Computed values

formula & symmetry & system & method & remark & result \\
\hline
MnS & No. 166 & (0001)-plane biaxial strain: +1.2% & PBEsol & - & electron effective mass m* 0.72 m_0 \\
SnSi2 & No. 156 & - & PBE & - & V/N 25 Å^3/atom \\
TiLuSeO6 & No. 149 & at 12 gigapascals & SevenNet-l3i5 (machine-learned potential) & - & V/N 11 Å^3/atom \\
SnSiO4 & C2 & - & SCAN & doubtful: it includes the strain energy of another functional's geometry & formation enthalpy -2.2 eV/atom \\